{"formula": "Cl4 Fe3 Ni3 P4", "sg": "Imm2, No. 44", "xc": "GGA-PBE", "remark": "not the ground state", "density of states within about 0.4 eV of the Fermi level [states/eV per atom]": 0.745, "spin polarisation near the Fermi level [%]": -9.87, "largest spin moment on one atom [μB]": 2.284}
{"formula": "vanadium molybdenum selenide V₂MoSe₆", "sg": "P4₂/mnm, No. 136", "xc": "GGA-PBEsol", "density of states within about 0.4 eV of the Fermi level [states/eV per atom]": 0.745, "spin polarisation near the Fermi level [%]": 9.65, "largest spin moment on one atom [μB]": 0.265}
{"formula": "fct CoPt", "case": "no spin", "xc": "GGA-PBE", "density of states within about 0.4 eV of the Fermi level [states/eV per atom]": 2.204, "Drude plasma energy (mean over directions) [eV]": 7.615, "Drude plasma energy (in the basal plane) [eV]": 7.683, "Drude plasma energy (along c) [eV]": 7.478, "resistivity times mean free path, ρλ (mean over directions) [10⁻¹⁶ Ω m²]": 2.984, "resistivity times mean free path, ρλ (in the basal plane) [10⁻¹⁶ Ω m²]": 2.931}
{"formula": "PdGe (palladium monogermanide)", "sg": "Pnma, No. 62", "case": "on the lattice of NiGe", "xc": "RPBE", "density of states within about 0.4 eV of the Fermi level [states/eV per atom]": 0.240}
{"formula": "hafnium niobium oxide HfNbO₄", "sg": "Pmn2₁, No. 31", "case": "on the lattice of HfTiO4", "xc": "GGA-PBE", "density of states within about 0.4 eV of the Fermi level [states/eV per atom]": 0.403}
{"formula": "titanium molybdenum nitride Ti₅MoN₆", "sg": "C2/m, No. 12", "case": "-3.6% uniaxial strain along [001]", "xc": "GGA-PBEsol", "density of states within about 0.4 eV of the Fermi level [states/eV per atom]": 0.427, "energy relative to the unstrained cell [meV/atom]": 17.30, "uniaxial stress, positive in tension [GPa]": -16.56}
{"formula": "ordered Hf₀.₅Zr₁.₅MoN₃", "sg": "P3̄m1, No. 164", "case": "-0.5% biaxial strain in the (11-20) plane", "xc": "GGA-PBEsol", "density of states within about 0.4 eV of the Fermi level [states/eV per atom]": 0.418, "energy relative to the unstrained cell [meV/atom]": 1.147, "mean in-plane stress, positive in tension [GPa]": -3.016}
{"formula": "lithium titanium sulfide LiTi₂S₄", "sg": "Fd3̄m, No. 227", "xc": "GFN1-xTB (tight binding)", "density of states within about 0.4 eV of the Fermi level [states/eV per atom]": 0.867}